1. Ag2AuSn [Pmm2]: PBE (remark: doubtful: it includes the strain energy of another functional's geometry) ΔE_f 0.0 eV per atom
2. Sr2NbTiO6 [P4/mmm]: MACE-MPA-0 (machine-learned potential) atomic volume 13 Å3/atom
3. Al2TaNbO8 [No. 8], ε_biax = +1% in the (010) plane: PBE lattice parameter along the a axis 12.38 angstrom, unit cell dimension b 3.776 angstrom, unit-cell edge length c 6.589 angstrom, mass per unit volume 5.159 g/cm3, mean nearest-neighbour distance 1.882 angstrom, distance from oxygen to the closest atom in its first coordination shell 1.805 angstrom
4. Ba2ScGaO4F2 [No. 139], ε_biax = +0.5% in the (110) plane: LDA atomic volume 13 Å3/atom
5. Pb2WReO6 [No. 225]: SCAN net magnetization 0.1 μB/atom
6. RuNiGeSi [Pm]: PBE mass per unit volume 7.910 g/cm3, mean nearest-neighbour distance 2.377 angstrom, lattice parameter along the a axis 5.678 angstrom, unit cell dimension b 3.108 angstrom, unit-cell edge length c 6.196 angstrom, β (conventional cell) 90.12 degrees
7. KNaGa2O4 [P1]: SevenNet-0 (machine-learned potential) atomic volume 12 Å3/atom
8. ZrN [No. 194], ε_biax = -3% in the (0001) plane: PBE (remark: doubtful) average electron speed at the Fermi level 4.900 10⁵ m/s